{"compound": "water-phase oxidation of Si-Si in the silicon model cluster SiH(OH)2-SiH3 by peroxyacetic acid with HF", "system": "3 further explicit waters, etchant at 1 mol/L, its parts already together, multistep oxidation", "method": "ωB97M-V/C-PCM//B3LYP-D4", "remark": "this method missed its lab check", "Gibbs energy of activation at 25 °C taken as the largest increase from the reactants or any preceding minimum [kJ/mol]": 68.8, "log10 of the Eyring rate constant per bond (s⁻¹) at 25 °C and 1 M preassociated etchant": 0.7}